{"compound": "tetragonal Ge1 In2 Te1", "space_group": "I-42d, no. 122", "method": "r2SCAN+rVV10", "formation energy [eV per atom]": -0.21}
{"compound": "orthorhombic Al1 B6 Sc2", "space_group": "Pbam, no. 55", "method": "r2SCAN meta-GGA", "formation energy [eV per atom]": -0.69}
{"compound": "Na2Ag3Cl8", "space_group": "C2/m", "method": "r2SCAN+rVV10", "formation energy [eV per atom]": -1.02}
{"compound": "orthorhombic Ga9 Ni2 Y3", "space_group": "Immm, no. 71", "method": "r2SCAN meta-GGA", "formation energy [eV per atom]": -0.62}
{"compound": "monoclinic Ag2 F8 Ru1 Tl1", "space_group": "P2/m, no. 10", "method": "r2SCAN meta-GGA", "formation energy [eV per atom]": -1.70}
{"compound": "trigonal Cl6 Ge1 Sc1 Tl1", "space_group": "P312, no. 149", "method": "r2SCAN+rVV10", "formation energy [eV per atom]": -1.69}
{"compound": "monoclinic Ca4 Ga1 Ru1", "space_group": "C2/c, no. 15", "method": "r2SCAN meta-GGA", "formation energy [eV per atom]": -0.14}
{"compound": "cubic Hg1 Sc2 Se4", "space_group": "Fd-3m, no. 227", "method": "r2SCAN+rVV10", "formation energy [eV per atom]": -1.47}
{"compound": "orthorhombic B3 C2 Sc2", "space_group": "Cmmm, no. 65", "method": "r2SCAN meta-GGA", "formation energy [eV per atom]": -0.66}
{"compound": "triclinic Fe2 Sn13", "space_group": "P-1, no. 2", "method": "r2SCAN meta-GGA", "formation energy [eV per atom]": 0.20}
{"compound": "CaCu6Zn6", "space_group": "Immm", "method": "r2SCAN meta-GGA", "formation energy [eV per atom]": -0.15}
{"compound": "Ca2Pd5Sb2", "space_group": "P4/mmm", "method": "r2SCAN meta-GGA", "formation energy [eV per atom]": -0.68}